First-principles data

monoclinic Ba3 In1 P4 W1 (P2_1/c) by r2SCAN → density 4.66 g/cm³, energy above competing phases 110 meV/atom, cohesive energy 4.22 eV/atom